DFT results

crystal	case	theory	remark	harmonic frequency [cm^-1]
α-cristobalite SiO$_{2}$(101) slab bearing 4.9 single silanols (≡Si-OH) per square nanometer of surface	band of the bend of CH bonded to two C and Ru (the 2nd highest in wavenumber of 5 such; one mode per cell) at the reacting site before the step O-Ru(C5H5)* + H2O → O-Ru(OH)* + CpH (earlier: RuCp2 binds at O-H and loses Cp as CpH), simulation cell of 1.6 nm²	rev-vdW-DF2	such values missed their lab check in r2SCAN+rVV10	1223